r2SCAN+rVV10 run on amorphous SiO2 with 1.4 free OH per nm², etch step (*O)3Si(OH) + HF(g) + NH3(g) → (*O)3SiF + H2O(g) + NH3(g) (HF replacing OH, with NH3 as the proton's relay), at the Si that starts bonded to O at 1.62, O at 1.63, O at 1.65 and O at 1.66 Å, whose 1.62 Å bond breaks, 1.45 nm² cell (remark: not checked against measurements; one patch of a glass that a learned potential made; one site of one small amorphous model; the surface is metastable, as it has a lower form) finished: ΔE_ads of the co-adsorbed reactant pair (negative if favorable) = -1.51 eV, E_rxn (non-interacting products minus non-interacting reactants) = -0.40 eV, final-state energy relative to the separated reactants (products still adsorbed) = -0.99 eV, energy required to desorb both gaseous products = 0.60 eV